Simulation summary

Task: estimate the HSE result for HfTaGa [No. 46].
Answer: computed band gap 0.00 eV

Task: estimate the optB86b-vdW result for the (101) surface of Rb2TcCl2Br4 [I4/mmm] (17.5 Å film).
Answer: computed band gap 0.00 eV

Q: What does HISS give for CdMn2Br6 [No. 162]?
A: The computed band gap is 4.60 eV.

Q: What does r²SCAN give for a (11-20)-oriented InAlTe2 surface [No. 160] (film 4.1 angstroms in thickness)?
A: The computed band gap is 0.98 eV.